| crystal | space group | case | functional | remark | result |
|---|---|---|---|---|---|
| rock-salt MgO | - | interstitial Au (Au(i)) diffusion, path: the lowest for long-range travel, charge +1 | PBEsol | not checked against measurements | diffusion energy barrier 0.39 eV; volume of migration, defined as +∂E_m/∂p 0.5 Å³; strain derivative of the migration barrier for biaxial strain in the (001) plane (tensile positive), minimum over orientations -30 meV/%; strain derivative of the migration barrier for biaxial strain in the (001) plane (tensile positive), maximum over orientations 40 meV/%; lowest (signed) strain coefficient of the migration energy among orientations, under uniaxial tension along [110] -16 meV/%; (∂E_m/∂ε)_max over orientations, uniaxial stress along [110], tension positive 38 meV/% |
| alpha-quartz GeO2 | - | interstitial Ga (Ga(i)) diffusion, path: the lowest for long-range travel along one line, charge +3 | HSE06 | not checked against measurements | diffusion energy barrier 0.39 eV |
| IrSi | Pnma | Al diffusion by exchange with a vacancy, at a Si lattice site with a paired Si vacancy, cell axes ordered b < a < c | RPBE on r2SCAN geometries | not checked against measurements; activation energies built on it missed their lab check | diffusion barrier along [010] 1.05 eV; upper-bound activation energy for migration in three dimensions 1.52 eV; E_saddle,max (solute hops) − E_min (solute–vacancy pair) 0.66 eV |
| zinc-blende InP | - | migration of the Zr(In)–V(In) pair, path: the lowest for long-range travel, charge -2 | r2SCAN | - | diffusion energy barrier 1.63 eV |
| diffusion of the pair of substitutional S and a vacancy on Ni sites along the (111) twin boundary in MnP-type NiSi | - | - | PBEsol | not checked against measurements; a lower path may exist | diffusion barrier along [1-10] 2.59 eV; E_a for in-plane migration perpendicular to [1-10] 2.59 eV; minimum migration barrier over directions, relative to the bulk value 0.61 eV; migration barrier in the easiest direction minus the bulk's, plus the segregation energy -0.76 eV |
| PtAl2 | Fm-3m | Hf diffusion by exchange with a vacancy, substituting for Al, as a complex with a vacant Al site | optB86b-vdW on r2SCAN geometries | not checked against measurements; activation energies built on it missed their lab check | migration barrier in all three dimensions 0.98 eV; E_saddle,max (solute hops) − E_min (solute–vacancy pair) 0.79 eV |
| Ti2AlC | P6_3/mmc | Ca diffusion by exchange with a vacancy, substituting for Al, as a complex with a vacant Al site | r2SCAN | not checked against measurements; a structure wasn't relaxed in its final electronic state; activation energies built on it missed their lab check | in-plane migration barrier, (001) plane 0.86 eV; E_saddle,max (solute hops) − E_min (solute–vacancy pair) 0.40 eV |
| Ti3SiC2 | P6_3/mmc | Cd diffusion by exchange with a vacancy, substituting for Si, as a complex with a vacant Si site | r2SCAN | not checked against measurements; activation energies built on it missed their lab check | in-plane migration barrier, (001) plane 0.80 eV; E_saddle,max (solute hops) − E_min (solute–vacancy pair) 0.80 eV |